monoclinic HfO<sub>2</sub>, (Zr<sub>Hf</sub>–V<sub>O</sub>) defect complex, charge +1, spin 1/2, on the O site with 3 Hf at a mean 2.08 Å, about C1 symmetry; r2SCAN on HSE06 geometries; summed spin population Σρ(Hf) 0.37 electrons; summed spin population Σρ(O) 0.34 electrons; summed spin population Σρ(Zr) 0.29 electrons